First-principles data

vacancy-ordered double perovskite rubidium chloroplatinate [#225], biaxially strained by +1% in the (001) plane, cell otherwise fixed; vdW-DF2; calculated band gap: 1.39 eV